First-principles data

Q: What does r2SCAN+rVV10 give for Sc-doped orthorhombic Pbcn Hf0.75Zr0.25O2 with 6.25% of cation sites doped and charge-compensating O vacancies on 1.56% of O sites (zero stress, one Hf23Zr7Sc2O63 special quasirandom structure (SQS))?
A: The mean Bader charge of Sc is 2.12 e, the mean Bader charge of Hf is 2.73 e, the mean Bader charge of Zr is 2.69 e and the mean Bader charge of O is -1.36 e.